Simulation summary

Crystal & Case & Theory & Remark & Reaction enthalpy at 298 K [eV] \\
\hline
reaction Rh(CH2CHCHCH2)Cp(g) + 2 HCHO(g) → Rh(s) + 9/2 C2H2(g) + 2 CO(g) + 3 H2(g) & - & ωB97M-V with measured sublimation enthalpies & this method missed its lab check & 8.07 \\
the reaction Ru(acac)2(CO)2(g) + 2 CH3OH(g) → Ru(s) + 9/2 C2H4(g) + 3 CO2(g) + 2 HCHO(g) & acac: acetylacetonate & ωB97M-V with measured sublimation enthalpies & this method missed its lab check & 3.37 \\
overall reaction Mo(PF$_{3}$)$_{6}$(g) + 9 CH$_{3}$OH(g) → Mo(s) + 9 CO(g) + 6 PH$_{3}$(g) + 18 HF(g) & - & ωB97M-V with measured sublimation enthalpies & this method missed its lab check & 20.56 \\